Computed values

With GGA-PBEsol, we obtain for Co substituting for Ir in Sc2Ir (Fd-3m) (1 in 8) a ΔE_sub of 1.49 eV.
Calculations on a Bi atom occupying a Te lattice site (BiTe) in ordered ZnS0.75Te0.25 (Amm2, orthorhombic) (substitution level 1/4) with vdW-DF2 (remark: doubtful: it includes the strain energy of another functional's geometry) yield a ΔE_sub of 1.93 eV.
Calculations on Bi substituting for Ta in TaSi2 (P3112) (1 in 9) with r²SCAN-L yield a ΔE_sub of 6.36 eV.
With MACE-MPA-0 (machine-learned potential), we obtain for Al substituting for Mn (site 2 of 2) in MnBi2S4 (P-1) (1 in 4) (remark: not the ground state) a ΔE_sub of -0.89 eV.
With r²SCAN, we obtain for P substituting for Sn (next to 2 Ge and 2 Sn) in Sn2GeSi (I212121) (1 in 16) (remark: doubtful) a ΔE_sub of 0.50 eV.
Calculations on Fe substituting for Pt in L12 Pt3In (Pm-3m) (1 in 24) with r²SCAN yield a ΔE_sub of -0.01 eV.
With MACE-MPA-0 (machine-learned potential), we obtain for Ba substituting for Th in ThRh4B4 (P42/nmc) (1 in 4) a ΔE_sub of 2.73 eV.
Calculations on Zn substituting for Fe in ZrFeCo4 (F-43m) (1 in 4) with r²SCAN+rVV10 yield a ΔE_sub of -0.05 eV.
Calculations on Bi substituting for Ge in BeCdGeO4 (I-4) (1 in 5) with SevenNet-0 (machine-learned potential) yield a ΔE_sub of 3.67 eV.
With r²SCAN, we obtain for a Si atom occupying a N lattice site (SiN) (site 6 of 8) in YScN2 (Pmm2, orthorhombic) (substitution level 1/16) a ΔE_sub of 7.14 eV.
Calculations on Pd substituting for Cu in Sr2CuO3 (Immm) (1 in 5) with WC (remark: doubtful: it includes the strain energy of another functional's geometry) yield a ΔE_sub of -0.06 eV.
With r²SCAN+SOC, we obtain for Sn substituting for Al in LaPt3Al2 (P6/mmm) (1 in 12) (remark: doubtful: it includes the strain energy of another functional's geometry) a ΔE_sub of 1.53 eV.
Calculations on Sn substituting for Cu in Cu2O (Pn-3m) (1 in 16) with vdW-DF-cx (remark: doubtful: it includes the strain energy of another functional's geometry) yield a ΔE_sub of 0.41 eV.
With GGA-PBEsol, we obtain for Ca substituting for Ba (site 2 of 2) in Ba3Sc2BiO9 (P-3m1) (1 in 6) a ΔE_sub of 0.45 eV.
With SevenNet-l3i5 (machine-learned potential), we obtain for a Sc atom occupying a Ti lattice site (ScTi) (11-fold site) in Ti2Si3 (Fmmm, orthorhombic) (substitution level 1/12) a ΔE_sub of -0.34 eV.
Calculations on a Cr atom occupying a Ti lattice site (CrTi) in TiPdGe (P31m, trigonal) (substitution level 1/9) with r²SCAN yield a ΔE_sub of 1.54 eV.